Calculated properties

formula	space group	case	method	remark	result
Si-Si bond oxidation by Br2 in water (silicon cluster model Si(SiH3)F2-SiH3)	-	3 extra explicit waters, c(etchant) = 1 mol/L, oxidation in one step	PBE0-D3(BJ)/SMD//B3LYP-D4	this method missed its lab check; the change with temperature is unreliable	base-10 logarithm of the per-bond Eyring rate in s⁻¹ at 80 °C and an etchant concentration of 1 mol L⁻¹ 0.5
the third intermediate in the aqueous cleavage of the Si-N bond of Si(NH2)(OH)2-NHSiH3 (a cluster model of silicon nitride) by F⁻	-	3 further explicit waters, etchant at 1 mol/L, associative path; at this point: adduct	ωB97M-V/SMD//B3LYP-D4	-	Wiberg bond index of the Si–N bond to the leaving group 0.30; central Si atomic charge (IAO) 1.82 e; leaving N atom charge (IAO) -0.95 e; Wiberg index of the Si–F bond just formed 0.49
SiH2Cl* on Co/Si-terminated CoSi(100) precovered with 8.5 Cl*/nm²	-	1.17 nm² of surface per periodic cell	rev-vdW-DF2	the surface itself rearranges; the layer rearranges into a higher form than its reference, and a lower one may exist	Bader charge on the adsorbate (net) 0.11 e; change in work function due to adsorption 0.06 eV; maximum harmonic vibrational wavenumber of the adsorbate 2241 cm^-1
wurtzite ZnO	P63mc	vacancy of O, net spin 1 μB at charge +1 and 0 μB at charge 0	DD-r2SCAN	one charge is never the lowest (negative U); such values missed their lab check	structural relaxation energy of the q = +1 state from the atomic positions of the q = 0 state 1.20 eV; Huang–Rhys factor in charge state +1, starting from the geometry of charge state 0 71; ħω_eff, charge state q = +1, along the +1/0 configuration coordinate 14 meV; structural relaxation energy of the q = 0 state from the atomic positions of the q = +1 state 1.15 eV; Huang–Rhys factor in charge state 0, starting from the geometry of charge state +1 51; ħω_eff, charge state q = 0, along the +1/0 configuration coordinate 19 meV
hydroxylated bixbyite In2O3(111), with 3.4 bridging OH per nm²	-	reaction O-H* + InCp → O-In* + CpH (first ligand exchange), 1.78 nm² cell	rev-vdW-DF2//r2SCAN+rVV10	not checked against measurements	ΔE_ads before reaction (negative if bound) -1.58 eV; energy change on going from the separated reactants to the separated products -0.16 eV; pre-desorption reaction energy, from separated reactants to adsorbed products -0.66 eV; product desorption energy 0.50 eV
gaseous GeMe3	-	name: trimethylgermanium	ωB97M-V//ωB97X-D3(BJ)	-	Ge 4p AO contribution to the ionized MO (vertical ionization) 63 %; Ge 4s AO contribution to the ionized MO (vertical ionization) 11 %; C 2p AO contribution to the ionized MO (vertical ionization) 11 %; H 1s AO contribution to the ionized MO (vertical ionization) 10 %; rms radius of the hole orbital for vertical ionization 1.8 Å
Pt5Al3	Pbam	geometry optimized at the r²SCAN level, axis convention c < a < b	HSE06 + Boltzmann transport with a constant mean free path	not checked against measurements	orbital contribution to the transverse MR ratio (3-axis avg., B·λ = 100 T·nm) 1.4 %; orbital contribution to the transverse MR ratio (3-axis avg., B·λ = 1000 T·nm) 38 %; longitudinal Lorentz-force magnetoresistance Δρ/ρ_0 (three-axis mean, B × mean free path = 100 T nm) 0.47 %; longitudinal Lorentz-force magnetoresistance Δρ/ρ_0 (three-axis mean, B × mean free path = 1000 T nm) 9.2 %
wurtzite GaN	-	point defect Vac_N, M_tot = 0 μ_B at q = +1, M_tot = 1 μ_B at q = 0	HISS + one-dimensional multiphonon theory with HSE06 coupling	from an extrapolated curve; other routes probably dominate; such values missed their lab check badly, and real capture can be far faster	electron capture cross-section σ_n at room temperature via direct multiphonon emission, defect charge q = +1 before capture 8.3e-16 cm²
gas-phase oxidative addition NbCp(CO)3 + Si2H6 → Nb(SiH3)2Cp(CO)3	-	-	ωB97X-D3(BJ)	-	reaction entropy change ΔS at 298 K and a pressure of 1 bar -191.2 J/(mol K); ZPE contribution to the enthalpy of reaction 12.6 kJ mol⁻¹
bond scission in a free GeH2(NH2)2 molecule to form GeH2(NH2) and NH2	-	-	r2SCAN-D4//ωB97X-D3(BJ)	not checked against measurements	energy required to break the bond at T = 0 K 3.32 eV
amorphous Al2O3 with 7.2 OH/nm²	-	reaction Hf(OiPr)4 → Hf(OiPr)3* + OiPr* (Hf(OiPr)4 = tetraisopropoxohafnium), lateral cell area 2.22 nm², under 10 Pa of gas	transition-state theory on optB88-vdW//r2SCAN+rVV10	r2SCAN+rVV10 missed its lab check on sticking probabilities; a higher saddle may lie on the way; an unconfirmed saddle; includes a surface proton's move; one patch of a glass that a learned potential made; other bonds change too; the saddle may be that of another motion; the slab has a lower form; with estimated vibrations	common logarithm of the forward reaction rate coefficient (per second, from the adsorbed state) at 250 °C 11.3
gas-phase dissociative electron attachment e⁻ + CH2SiMe3 → CH3Si(CH2)CH3 + CH3⁻	-	parent molecule: trimethylsilylmethyl radical	r2SCAN-D4//ωB97X-D3(BJ)	not checked against measurements	thermodynamic threshold energy at 0 K 2.41 eV
gaseous SiMe(OtBu)	-	name: (tert-butoxo)(methyl)silicon	ωB97M-V//ωB97X-D3(BJ)	not checked against measurements	first adiabatic ionization energy 7.60 eV
Si–C bond cleavage by aqueous F⁻ in the low-k organosilicate cluster model SiF3-CH3	-	no further explicit waters, etchant at 1 mol/L, associative path	ωB97M-V/SMD//B3LYP-D4	this method missed its lab check; no saddle was found, so a constrained structure stands in for it; with so few waters the separated reactants lie too high, so the etchant seems too reactive	ΔE‡_el (separated reactants → TS1, Si-F bond formation) -7.0 kJ mol⁻¹; electronic energy of TS2 (Si-C bond cleavage) relative to the separated reactants 152.2 kJ mol⁻¹
amorphous oxide with a metal composition of In:Ga:Zn = 2:1:3	-	O atom (bonded to 1 In, 1 Ga and 2 Zn; to 1 Ga and 2 Zn without the defect; 3.42 Å from the defect) at an O vacancy (charge 0; the missing O was bonded to 1 In, 1 Ga and 2 Zn; nearest metals Zn at 1.7 Å, In at 1.7 Å, Ga at 2.0 Å, Zn at 2.4 Å and Zn at 3.5 Å)	DFT (r2SCAN)	not checked against measurements; a learned potential made the glass; it may ionize in a larger cell; includes a lasting rearrangement of the glass; with the core hole its sign may differ	initial-state O 1s core-level binding energy shift relative to the O average in the defect-free film 0.27 eV; ΔE_B(O 1s, initial state) with respect to the same site in the defect-free cell -0.09 eV
Al3Nb	I4/mmm	tetragonal D0_22, Nb excess of 0.2 at.%	r2SCAN + transition-state theory with r2SCAN vibrations	this method missed its lab check on diffusion in compounds; leaves out a mechanism that could be faster; uses lower magnetic states in which it wasn't relaxed; a lower path may exist	E_a(Nb, ∥ c, 300 °C) for net transport, non-tracer 2.93 eV; log₁₀ of the c-axis Nb diffusivity for net mass transport (not the tracer diffusivity) in cm²/s at 100 °C -43.3; log₁₀ of the c-axis Nb diffusivity for net mass transport (not the tracer diffusivity) in cm²/s at 300 °C -29.5; log₁₀ of the c-axis Nb diffusivity for net mass transport (not the tracer diffusivity) in cm²/s at 400 °C -25.7; D_0 of Nb for net transport (not tracer), ∥ c 0.0002 cm²/s; activation volume for net-transport (non-tracer) diffusion of Nb along the c axis 0.86 atomic volumes
a 5-atom Ti cluster on bare cubic TaN(100), distorted	-	lowest flat-lying form	DFT-PBEsol	a soft, vacancy-free slab, unlike the real crystal	shortest intracluster Ti–Ti distance 2.65 Å; shortest distance to a surface N atom 1.91 Å; net atomic charge summed over the cluster, Bader method 2.74 e; m_s of the cluster (Hirshfeld, net) 0.9 Bohr magnetons; adhesion energy relative to the free cluster frozen in its supported geometry (positive = bound) 16.64 eV
two-atom system of uncharged Tc and La in free space	-	positive sign corresponds to δ+ on La, lowest electronic state obtained	scalar-relativistic r2SCAN	-	electric dipole moment μ(r = 1.4 Å) 1.05 D; electric dipole moment μ(r = 1.5 Å) 1.34 D; electric dipole moment μ(r = 1.6 Å) 1.68 D; electric dipole moment μ(r = 1.8 Å) 2.44 D; electric dipole moment μ(r = 2 Å) 3.97 D
Σ5 (210) symmetric tilt grain boundary about the [001] axis in L12 Al3Sc, with Mn substituting for Al	-	solute coverage 0.89 atoms/nm²	PBEsol + Landauer transport	the same calculation in r2SCAN missed its lab check on pure metals' clean boundaries; what a magnetic solute adds depends strongly on the functional; may not be converged	change in specific resistance relative to the clean grain boundary 0.42 fΩ m²; resistance-area product 1.90 fΩ m²; mean reflection coefficient for electrons 52.3 %; area-normalized Landauer conductance 0.2758 ×10¹⁵ S/m²
amorphous SiO2 with 4.1 OH/nm²	-	tricarbonyl(2,3-dimethylbutadiene)ruthenium adsorbed on a full inhibitor layer of acetic acid (bound by AcOH + OH* → C2H3O2* + H2O; 3.4 per nm²), cell footprint 1.45 nm²	transition-state theory on HSE06-D3(BJ)//r2SCAN+rVV10	not checked against measurements; one patch of a glass that a learned potential made; the slab has a lower form; with estimated vibrations	Arrhenius E_a for molecular desorption at 250 °C 0.67 eV; log10[k_des,mol (s⁻¹)] at 150 °C 10.4; log10[k_des,mol (s⁻¹)] at 250 °C 12.0; log10[k_des,mol (s⁻¹)] at 350 °C 13.0
low-density amorphous structure of InGaZnO4 at 4.75 grams per cubic centimetre	-	O atom (bonded to 1 In, 1 Ga and 1 Zn; 1.59 Å from the defect) at interstitial H (charge -1; as a hydroxyl; nearest metals Ga at 2.4 Å, Zn at 2.7 Å, In at 2.7 Å, In at 2.9 Å and Ga at 2.9 Å)	HSE06 on r2SCAN geometries	such values missed their lab check; a learned potential made the glass; it may ionize in a larger cell; metals trap two of the electrons, and in HSE06 such forms are almost never as stable as charge +1	¹⁷O quadrupole coupling C_Q (eQV_zz/h) 3.91 MHz
Ni-substituted m-phase ZrO2 (P21/c) with a Ni cation fraction of 3.12% and a compensating O-vacancy fraction of 1.56%	-	fully relaxed Zr31NiO63 supercell, one special quasi-random structure	r2SCAN+rVV10	-	ECN of Ni 4.9; mean bond length at Ni sites 2.056 Å; ECN of Zr 6.6; mean bond length at Zr sites 2.138 Å; ECN of O 3.4; mean bond length at O sites 2.138 Å
Pca2₁ ZrO2 with 6.25% Sc on cation sites, compensated by vacancies on 1.56% of O sites	-	+2% biaxially strained (111) film, disorder represented by a single Zr30Sc2O63 SQS, concerted polarization flip, polar and spacer layers exchanging roles	r2SCAN+rVV10	-	average anion displacement relative to the cations 0.477 Å; effective anion charge averaged over the switching path -1.96 e
gaseous tetrakis(tert-butoxo)zirconium (Zr(OtBu)4)	-	Zr atom (bonded to 4 O), isolated molecule	PBEsol ΔSCF on r2SCAN+rVV10 geometries	its lab check passed, but lacked some of these elements; less sure for a transition metal in a compound	XPS chemical shift of Zr 3d5/2 vs. Zr bonded to 4 Cl in ZrCl4(g) -2.83 eV
one F atom replacing one O atom in amorphous In-Ga oxide (In:Ga atomic ratio 1:1)	-	site: O, original bonds: O–Ga 1.84 Å, O–Ga 1.86 Å, O–In 2.08 Å	HISS	a learned potential made the glass; not checked against measurements; one site in one model; includes a lasting rearrangement of the glass	transition level ε(+1/-1) measured down from the CBM -0.96 eV
gaseous HfF4(NMe3)	-	name: tetrafluoro(trimethylamine)hafnium	ωB97M-V//ωB97X-D3(BJ)	the ion is at best metastable	hafnium 6s content of the orbital containing the added electron in the relaxed negative ion 42 %; hafnium 5d content of the orbital containing the added electron in the relaxed negative ion 34 %; nitrogen 2p content of the orbital containing the added electron in the relaxed negative ion 6 %; contribution from outside the free atoms' occupied shells to the extra electron's orbital in the optimised anion 14 %; root-mean-square radius of the excess electron's orbital at the optimized anion geometry 2.1 Å
Al2Sc	Fd-3m	randomly placed Al atoms on Sc sites, 5.9 per 100 lattice sites, or 18% of the Sc sites, atoms at rest, averaged over directions	LDA + Kubo-Greenwood on PBEsol geometries	not checked against measurements	ρ_0 71.9 μΩ-cm; ratio of residual resistivity ρ_0 to defect content 12 μΩ cm per % of sites
h-BN on monolayer WSe2	-	Se atom (bonded to 3 W at 2.52 Å; 1.6 Å into the monolayer WSe2 from the interface) in a stack	HSE06 on HSE06+D3(BJ) geometries	one small model of the interface	q_Se (IAO, ground state) -0.15 e
reaction Mo((CH3)3CN)2Cl2* + H* → Mo((CH3)3CN)2Cl* + HCl* on Mo(110)	-	-	harmonic transition-state theory on RPBE//rev-vdW-DF2	probably too high; only an estimate, as no saddle converged	log10 of the forward rate constant in s⁻¹ at 200 °C, per site at unit coverages -11.9; log10 of the forward rate constant in s⁻¹ at 300 °C, per site at unit coverages -7.4; log10 of the forward rate constant in s⁻¹ at 400 °C, per site at unit coverages -4.2; log10 of the backward rate constant in site⁻¹ s⁻¹ at 300 °C and unit coverages 9.6
the reaction SiCl3I* → SiCl3* + I* on Si-terminated NbSi2(10-12)	-	-	optB88-vdW//rev-vdW-DF2	the same calculation in rev-vdW-DF2 missed its lab check	E_TS − E_IS, with the adsorbed reactant as initial state 0.23 eV; E_TS − E(gas-phase reactant) -0.40 eV
amorphous oxide with a metal composition of In:Ga:Zn = 1:2:1	-	Ga atom (bonded to 5 O; 3.32 Å from the defect) at interstitial H (charge +1; as a hydroxyl; nearest metals Ga at 2.5 Å, Ga at 2.5 Å, In at 2.6 Å, Ga at 2.9 Å and Ga at 3.3 Å)	DFT (r2SCAN)	not checked against measurements; a learned potential made the glass; without the cell's charged background, about 0.2 eV higher per unit of positive charge; with the core hole its sign may differ	initial-state Ga 1s core-level binding energy shift relative to the Ga average in the defect-free film -0.10 eV; ΔE_B(Ga 1s, initial state) with respect to the same site in the defect-free cell -0.05 eV
gas-phase dissociative ionization e⁻ + RhCp(C2Me2)(CO) → RhCp(CO)⁺ + MeC≡CMe + 2 e⁻	-	C2Me2: 2-butyne	r2SCAN-D4//ωB97X-D3(BJ)	not checked against measurements	thermodynamic threshold energy at 0 K 8.87 eV